Calculated properties

Compound	Space group	System	Functional	Remark	Result
substitutional Cr on the W site with an adjacent H adatom in freestanding single-layer 2H-WS2	-	-	HSE06 hybrid DFT	such sites, shapes and spins missed their lab check	shortest Cr–S interatomic distance at charge +1 2.30 Å; Bader charge of the Cr atom in charge state +1 1.20 e; shortest H–S interatomic distance at charge +1 1.35 Å; height of hydrogen above the surface atomic plane of the 2D layer (charge state +1) 1.19 Å; Bader charge of the H atom in charge state +1 0.10 e; shortest Cr–S interatomic distance at charge 0 2.30 Å
SiO2(101) (α-cristobalite, 4.9 Si-H/nm²)	-	reaction Si-H* + aniline → Si-NHPh* + H2, 1.63 nm² supercell, gas pressure 10 Pa	transition-state theory on HSE06-D3(BJ)//r²SCAN+rVV10	not checked against measurements	common logarithm of k_des in s⁻¹ for the volatile product at 250 °C 11.9
dimerized (100) face of Si0.5Ge0.5, each dimer carrying OH on its silicon atom and H on its germanium atom, with the OH groups zigzagging from side to side along the row	-	Cl atom (in ClMoO2; bonded to Mo) of the adsorbed product of the step O-H* + MoO2Cl2 → O-MoO2Cl* + HCl, adsorbed at a surface density of 0.82 × 10¹⁴ per cm²	r²SCAN+rVV10	one random arrangement of the alloy; the product may have lower forms	Cl–Mo bond length 2.25 Å; height above the topmost non-hydrogen atom of the adsorbate-free surface 3.2 Å
gas-phase ligand exchange NiCp2 + AlH3 → NiHCp + AlH2Cp	-	-	transition-state theory with Eckart tunneling on r²SCAN-D4//ωB97X-D3(BJ)	not checked against measurements; in ωB97M-V at 300 °C it's limited by the products' separation, so only an upper bound; overstated, as the saddle lies below the reactants	log10 of the high-pressure-limit rate constant (cm³ molecule⁻¹ s⁻¹) at 100 °C -19.0; log10 of the high-pressure-limit rate constant (cm³ molecule⁻¹ s⁻¹) at 200 °C -16.3; log10 of the high-pressure-limit rate constant (cm³ molecule⁻¹ s⁻¹) at 300 °C -14.6; log10 of the high-pressure-limit rate constant (cm³ molecule⁻¹ s⁻¹) at 400 °C -13.4
an isolated pair of neutral Sr and In atoms	-	lowest electronic state found, relative to the separate atoms	scalar-relativistic MP2	not checked against measurements	interaction energy at a separation of 0.4 Å 5267.6 eV; interaction energy at a separation of 0.45 Å 3720.2 eV; interaction energy at a separation of 0.5 Å 2715.9 eV; interaction energy at a separation of 0.6 Å 1562.8 eV; interaction energy at a separation of 0.7 Å 944.0 eV; interaction energy at a separation of 0.8 Å 570.2 eV
amorphous InGaZnO4	-	O atom (bonded to 1 In and 2 Ga; 2.80 Å from the defect) at an O vacancy (charge 0; the missing O was bonded to 1 In, 1 Ga and 1 Zn; nearest metals Ga at 1.8 Å, In at 2.1 Å, Zn at 2.4 Å, Ga at 2.8 Å and Ga at 3.2 Å)	LAK on r²SCAN geometries	such values missed their lab check; a learned potential made the glass; it may ionize in a larger cell	¹⁷O QCC (C_Q) 5.52 MHz
Ru(CH3C(CH)C(CH2)CH3)(CO)3* → Ru(CO)3* + CH3C(CH)C(CH2)CH3* on Ru(0001)	-	-	RPBE//rev-vdW-DF2	this method puts whole depositions too far uphill	energy change of the surface reaction, each species adsorbed on its own -0.53 eV
diamond cubic Si	Fd-3m	B migration by the interstitial mechanism, path: the lowest for long-range travel, charge +1	HSE06 hybrid DFT	-	diffusion barrier 0.76 eV
CO⁺ + NH + 2e⁻ channel in electron ionization of gas-phase HNCO	-	parent molecule: isocyanic acid	ωB97M-V//ωB97X-D3(BJ)	-	thermodynamic energy threshold E_thr at 0 K 17.96 eV
4H-SiC	-	vanadium-on-silicon substitution, 4H structure, k site of the Si sublattice, defect charge -1, 2 unpaired spins	HSE06 hybrid DFT	from a small supercell, whose images affect the defect strongly	on-site IFC of V (softest axis) 16.5 eV/Å²; intermediate principal value of the onsite force-constant tensor Φii of the vanadium atom 21.2 eV/Å²; on-site IFC of V (stiffest axis) 21.2 eV/Å²
gas-phase reaction Ta(CF3)Cl4 → TaCl4 + CF3	-	-	CCSD(T)//PBE0-D3(BJ)	-	reaction enthalpy for bond cleavage at 298 K 203.2 kJ/mol
gas-phase dissociation TiEtCl⁻ (rearranged) → TiEt + Cl⁻	-	-	ωB97M-V//ωB97X-D3(BJ)	not checked against measurements; a ground state's spin is unsure	dissociation energy D_0 2.15 eV
a-ZrO2 on a-Al2O3	-	O atom (bonded to 3 Zr at 2.06 to 2.12 Å; 4.9 Å from the defect's centre; 4.0 Å into the amorphous ZrO2 from the interface) at an O vacancy (charge 0; 0.3 Å into the amorphous Al2O3 from the interface) in a stack	HSE06 hybrid DFT	one small model of the interface	IAO partial charge on O in the ground state -0.78 e
ferroelectric LiTaO3	R3c	P_{Li}	r²SCAN with HSE06 band edges	the host's gap is unsure	(+2/+4) charge transition level above the VBM 3.46 eV; (+2/+4) charge transition level below the CBM 1.98 eV
OH-terminated amorphous Al2O3 (7.2 OH nm⁻²)	-	reaction O-H* + PH2(tBu) → O-PH(tBu)* + H2 (PH2(tBu) = (tert-butyl)phosphine), supercell area of 1.11 nm²	optB88-vdW//r²SCAN+rVV10	r2SCAN+rVV10 missed its lab check on barriers; a lower path may exist; one patch of a glass that a learned potential made; the slab has a lower form	activation barrier from the adsorbed state 2.53 eV; ETS relative to the separated reactants 1.51 eV
monoclinic HfO2	P21/c	interstitial H next to interstitial N, charge +1, spin 1/2, about C1 symmetry, nucleus: N with 1 H at 1.05 Å, 1 O at 1.35 Å and 4 Hf at 2.18 to 2.83 Å, part of the defect and with the most spin	HSE06 hybrid DFT	this charge is never the stable one	¹⁴N isotropic hyperfine coupling constant 31.6 MHz; dipolar hyperfine coupling T of ¹⁴N (A∥ = A_iso + 2T) 38.5 MHz; Voronoi atomic spin population ρ 0.629 electrons; l = 0 projected spin population in the atom's PAW sphere 0.020 electrons; p-orbital spin population in the atom's PAW sphere 0.480 electrons
β-Si3N4(0001) surface with 6.0 NH2 and 6.0 NH groups per nm²	-	N atom (in C6H18N3Ti; bonded to 2 C and Ti; one of 3 alike) of the adsorbed product of the step N-H* + Ti(NMe2)4 → N-Ti(NMe2)3* + HNMe2, adsorbed at a surface density of 0.67 × 10¹⁴ per cm²	r²SCAN ΔSCF on r²SCAN+rVV10 geometries	its lab check passed, but had no case like this; the product may have lower forms	N 1s binding energy (referenced to the vacuum level of the adsorbate-free surface, calibrated to one measured line) 402.05 eV; XPS chemical shift of N 1s from the substrate component 1.63 eV; initial-state component of the N 1s binding energy shift with respect to the substrate line 1.44 eV; final-state contribution to the N 1s core-level shift relative to the substrate peak 0.19 eV
the reaction SiI3* → SiI2* + I* on Si/Ti-terminated C54-TiSi2(131) (axes a < b < c)	-	-	optB88-vdW//rev-vdW-DF2	not checked against measurements	energy change of the surface reaction, each species adsorbed on its own -0.44 eV
amorphous In-Zn oxide (In:Zn = 1:1)	-	Zn atom (bonded to 4 O; 3.87 Å from the defect) at an O vacancy (charge +2; the missing O was bonded to 1 In and 3 Zn; nearest metals Zn at 2.0 Å, Zn at 2.2 Å, Zn at 2.5 Å, In at 2.6 Å and Zn at 3.4 Å)	r2SCAN meta-GGA	not checked against measurements; a learned potential made the glass; without the cell's charged background, about 0.2 eV higher per unit of positive charge; with the core hole its sign may differ	Zn 1s binding energy shift in the initial-state approximation, relative to the Zn mean in the pristine film 0.15 eV; Zn 1s binding energy shift in the initial-state approximation, relative to the same atom without the defect 0.09 eV
gas-phase reaction MoOF4 + HOSiH2OSiH2OH → Mo(OSiH2OSiH2OH)(OH)F4	-	second reactant: a molecular model of a pair of neighbouring silanols; surface modeled: silica	transition-state theory with Eckart tunneling on ωB97M-V//ωB97X-D3(BJ) (ωB97X-V for some structures)	not checked against measurements; a proton relay through the neighboring OH wasn't searched, and can be far lower	log10 of the fraction of collisions leading to reaction at 100 °C (high-pressure limit) -17.6; log10 of the fraction of collisions leading to reaction at 200 °C (high-pressure limit) -15.3; log10 of the fraction of collisions leading to reaction at 300 °C (high-pressure limit) -13.7; log10 of the fraction of collisions leading to reaction at 400 °C (high-pressure limit) -12.6
the reaction Rh(cyclo[CH2CHCHCHCHCH])* → Rh* + cyclo[CH2CHCHCHCHCH]* on Rh(211)	-	-	rev-vdW-DF2	this method puts whole depositions too far uphill	energy change of the surface reaction, each species adsorbed on its own 0.07 eV
HBr adsorbed on Ge(100)-(2×1), with one OH and one H on each dimer, and every OH on the same side of the row	-	coverage 0.78 per nm², intact	RPBE-D3//r²SCAN+rVV10	not checked against measurements; at best metastable, as a reacted form is lower in r2SCAN+rVV10	energy of adsorption, negative when adsorption is favorable -0.28 eV
amorphous Ga2O3	-	O atom (bonded to 3 Ga at 1.86 to 1.95 Å) (the highest in coupling of 3 such), pristine, quenched model 1	HSE06 on r²SCAN geometries	such values missed their lab check; a learned potential made the glass	¹⁷O QCC (C_Q) 6.38 MHz
W substituting for Si at the Σ11 (113)[1-10] symmetric tilt grain boundary in fluorite CoSi2	-	2.13 solute atoms per nm²	r²SCAN + Landauer transport	this method missed its lab check on pure metals' clean boundaries; may not be converged	RA_doped − RA_clean 2.13 fΩ m²; AR 4.11 fΩ m²; mean probability of electron backscattering at the interface 76.7 %; Landauer conductance per unit area 0.1866 ×10¹⁵ S/m²